Computed values

orthorhombic B3Al3P5As (space group Pmm2) was studied in r2SCAN, where its orientationally averaged effective hole mass (harmonic average) equals 0.308 m0. Within vdW-DF-C09, KRbH2 (space group P4/mmm) is found to have a Θ_D (elastic) of 263.0 K. Within HSE06, HfZrGe2O8 (space group Amm2) is found to have a computed direct gap E_g,dir of 2.643 eV. Within r2SCAN, CrFeAlSb (space group P21) (+2% uniaxial strain along [001]) (remark: doubtful: the average over energy may be far from the value at the Fermi level itself, and can even change the other way) is found to have a density of states N(E) averaged over approximately E_F ± 0.2 eV of 0.521 states/eV per atom and a spin polarization P close to the Fermi level of -16.35 %. Within PBEsol, θ-Al2O3 (space group C2/m) (at 2.5 GPa) is found to have an electron band mass of 0.37 m0. A sheet of MnSb2Se2Te2 was studied in HSE06, where its maximum site-projected spin moment equals 4.427 μ_B. Within PBE, GaBP2 (space group P-4m2) (Pmm2 order with 33% unlike pairs) is found to have a mean atomic volume of 16 Å³/atom. rhombohedral CdBaOS (space group R3m) was studied in HSE06@PBE, where its computed band-gap energy equals 2.6 eV. monoclinic PdSeO4 (space group C2/c) was studied in TPSS, where its computed band-gap energy equals 1.5 eV. orthorhombic Bi4O4TeSe (space group Cmmm) (+2% axial strain in the [010] direction) was studied in MACE-MPA-0 (machine-learned potential), where its mean atomic volume equals 20 Å³/atom. Within PBE, HfZrTiO6 (space group P3m1) is found to have a mean atomic volume of 11 Å³/atom. orthorhombic Mn4Na4PAs3 (space group Pmm2) (antiferromagnetic order between adjacent (100) planes) was studied in HSEsol, where its net magnetic moment μ equals 0.0 μ_B/atom. Within PBE, hexagonal AlTi6SiC4 (space group P-6m2) (uniaxial strain ∥ [1-100]: +2%, transverse dimensions constant) is found to have a mean nearest-neighbour distance of 2.228 Å, a d_min(Si–first shell) of 2.722 Å and a d_max from Si to its first coordination shell of 2.729 Å. Within PET-OMat-S (machine-learned potential), Li5Cl4Br (space group I4/mmm) is found to have a mean atomic volume of 18 Å³/atom. tetragonal Ni2YB2C (space group I4/mmm) (-3% axial strain in the [001] direction) was studied in PBE, where its mean atomic volume equals 11 Å³/atom. Within revPBE, cubic SrTiO3 (space group Pm-3m) is found to have an orientationally averaged effective hole mass (harmonic average) of 1.201 m0. Within GLLB-SC, trigonal PtK2C2 (space group P-3m1) (+2% axial strain in the [11-20] direction) (remark: doubtful) is found to have an orientationally averaged effective hole mass (harmonic average) of 0.579 m0. GeSi2N4 (space group Imma) (+1.6% biaxial strain in the (001) plane) was studied in PBEsol, where its mean atomic volume equals 9 Å³/atom. Within LDA, 2H-AlN (biaxially strained by -0.5% in the (0001) plane) is found to have an elastic strain energy of 0.740 meV per atom and a half-trace of the in-plane stress tensor (compression negative) of -2.392 GPa. Within rSCAN, tetragonal PbZrBa2O6 (space group P4/mmm) (remark: doubtful: it includes the strain energy of another functional's geometry) is found to have a ΔE_f of -2.8 eV per atom. monoclinic ordered In0.75Sc0.25N (space group Pm) was studied in PBEsol, where its average Sc-site bond length (4 nearest neighbors) equals 2.096 Å. Within LDA, CsPbFBr2 (space group P4/mmm) is found to have an orientationally averaged effective hole mass (harmonic average) of 0.158 m0. orthorhombic ordered Ta0.5Nb0.5N (space group Amm2) was studied in r2SCAN, where its d_max from N to its first coordination shell equals 2.232 Å. Within HSE06, orthorhombic CoSrOTe (space group Cmcm) is found to have a net magnetic moment μ of 0.2 μ_B/atom.